Calculated properties

According to rev-vdW-DF2, phosphorus interstitial in the subsurface region of Ir(100) (1.7 P atoms/nm², lowest-energy site within 2.15 Å below the surface) (remark: the real surface reconstructs, unlike this one; a host atom moved far off its site) has a ν$_{min}$(P) (lowest of 3 modes, fixed host) of 177 cm^-1, a middle of the three vibrational frequencies of P (host atoms fixed) of 347 cm^-1 and a P vibrational frequency (highest of three modes, frozen lattice) of 424 cm^-1.

At the rev-vdW-DF2 level, the saddle point for P migration into the Si/Ti-terminated (210) surface of TiSi (axes b < c < a, 1.0 P atoms/nm², between its most stable site up to 2.15 Å deep and that 2.15 to 4.3 Å deep) (remark: the saddle leads to a state with a displaced host atom) shows a lower transverse-mode frequency of phosphorus in the rigid-lattice approximation of 359 cm^-1 and an upper transverse-mode frequency of phosphorus in the rigid-lattice approximation of 469 cm^-1.

At the rev-vdW-DF2 level, the surface-bound P atom on the Sc-terminated ScSi(010) slab (c < a < b setting, P coverage 1.7 nm⁻², lowest-energy site) shows a ν$_{min}$(P) (lowest of 3 modes, fixed host) of 140 cm^-1, a middle of the three vibrational frequencies of P (host atoms fixed) of 158 cm^-1 and a P vibrational frequency (highest of three modes, frozen lattice) of 342 cm^-1.

According to rev-vdW-DF2, the atomic P adsorbate on the Ti$_5$Si$_3$ (0001) facet terminated by both Si and Ti (2.1 P/nm², most stable site) has a ν$_{min}$(P) (lowest of 3 modes, fixed host) of 165 cm^-1, a middle of the three vibrational frequencies of P (host atoms fixed) of 297 cm^-1 and a P vibrational frequency (highest of three modes, frozen lattice) of 314 cm^-1.